DFT results

Q: What does LDA (VWN) give for hexagonal Al3Ir2Lu [P6/mmm, hexagonal]?
A: The electronic density of states near the Fermi level (within about 0.2 eV) is 0.549 states/eV per atom.

Q: What does DFT (PBEsol) give for monoclinic NbCaBa2O6 [C2/m, monoclinic]?
A: The min. optical phonon freq. at Γ (imag. as negative) is 45.44 1/cm.

Task: estimate the DFT (PBEsol) result for cubic PdCuV6 [Pm-3, cubic].
Answer: compression modulus 208 GPa

Q: What does DFT (PBEsol) give for trigonal FeNaO6I [P312, trigonal]?
A: The calculated band gap is 0.0 eV.

Q: What does DFT (PBEsol) give for trigonal Ti5NbC6 [P-3m1, trigonal] (+3% uniaxial strain along [0001])?
A: The min. optical phonon freq. at Γ (imag. as negative) is 106.0 1/cm.

Q: What does DFT (r2SCAN) give for monoclinic Be2Li3NaS4 [Cm, monoclinic]?
A: The mean interatomic distance between sodium and its 10 nearest neighbouring atoms is 2.896 Å and the mean interatomic distance between lithium and its 10 nearest neighbouring atoms is 2.861 Å.

Q: What does DFT-LDA give for tetragonal TaSiP [P4/nmm, tetragonal]?
A: The formation energy is -0.7 eV/atom.

Task: estimate the DFT-LDA result for monoclinic Cd2K2OSe2 [C2/m, monoclinic].
Answer: cell volume per atom 24 A^3/atom

Q: What does hybrid DFT (HSE06) give for LiSb3O4Cl2 [Amm2] (+2% biaxial strain in the (100) plane) (remark: without LO-TO splitting)?
A: The ω_max(Γ) is 586 1/cm.

Task: estimate the hybrid DFT (HSE06) result for rhombohedral Mg3Hg2S5 [R3m, rhombohedral].
Answer: calculated smallest direct gap 1.872 eV and directional harmonic mean hole mass ⟨1/mh*⟩⁻¹ 0.458 m0

Task: estimate the DFT-LDA result for monoclinic Na4CsH5 [C2/m, monoclinic].
Answer: directional harmonic mean hole mass ⟨1/mh*⟩⁻¹ 1.230 m0

Q: What does mBJ give for LiAl3As2Se2 [P-4m2]?
A: The calculated band gap is 2.7 eV.

Task: estimate the PET-OMAD-S (machine-learned potential) result for CsK2I3 [P-3m1].
Answer: cell volume per atom 47 A^3/atom

Task: estimate the DFT (r2SCAN) result for monoclinic K4NaCsI6 [C2/m, monoclinic].
Answer: conduction-band effective mass 0.35 m0

Task: estimate the rVV10 result for monoclinic Sn4Te3S2Se3 [Cm, monoclinic].
Answer: mass density 5.620 g/cc, average nearest-neighbour interatomic distance 2.788 Å, lattice parameter a 13.86 Å, cell length b 8.008 Å, cell length c 6.169 Å and β (conventional cell) 91.39 deg

Q: What does PET-OMat-S (machine-learned potential) give for trigonal AlMgTlCl6 [P312, trigonal]?
A: The single-crystal elastic constant C44 is 6.83 GPa, the isotropic Poisson ratio (VRH) is 0.308, the speed of sound (longitudinal, polycrystalline) is 3.221 km s⁻¹, the aggregate shear-wave velocity VS is 1.695 km s⁻¹ and the θD^el is 185.3 K.

Q: What does DD-PBE0 give for orthorhombic ZnCu2SiS2Se2 [Fmm2, orthorhombic]?
A: The calculated smallest direct gap is 1.778 eV.

Task: estimate the DD-RSH-CAM result for YInS3 [R3c].
Answer: calculated band gap 2.8 eV

Q: What does DFT (r2SCAN) give for hexagonal ZnCu6Ge [P-6m2, hexagonal]?
A: The mass density is 8.909 g/cc, the average nearest-neighbour interatomic distance is 2.564 Å, the lattice parameter a is 5.165 Å, the cell length c is 4.189 Å and the ⟨dNN⟩ (Zn site, 12-fold coordination) is 2.579 Å.

Task: estimate the hybrid DFT (HSE06) result for hexagonal CuNiMo [P-6m2, hexagonal].
Answer: cell volume per atom 12 A^3/atom

Task: estimate the WC result for CuIn2AsSe2 [I-4m2] (+3% biaxial strain in the (001) plane).
Answer: E_strain 8.351 meV per atom and average in-plane normal stress (+ tensile, − compressive) 1.675 GPa

Q: What does DFT (r2SCAN) give for tetragonal SnZnAs2 [P-4m2, tetragonal] (remark: without LO-TO splitting)?
A: The ω_max(Γ) is 234 1/cm.

Task: estimate the MACE-MPA-0 (machine-learned potential) result for orthorhombic Hg4MgSTe4 [Imm2, orthorhombic] (-3% uniaxial strain along [001]) (remark: without LO-TO splitting).
Answer: ω_max(Γ) 256 1/cm

In the lab, unstrained PbCsBr3 (orthorhombic, Pnma) shows a density of 4.87 g/cm³ (300 K).
Task: estimate the DFT (r2SCAN) result for orthorhombic PbCsBr3 [Cmcm, orthorhombic] (+2.4% biaxial strain in the (010) plane).
Answer: lattice parameter a 4.619 Å, cell length b 14.24 Å, cell length c 11.89 Å, mass density 4.925 g/cc, average nearest-neighbour interatomic distance 3.186 Å and shortest Br–neighbor distance in the first coordination shell 3.049 Å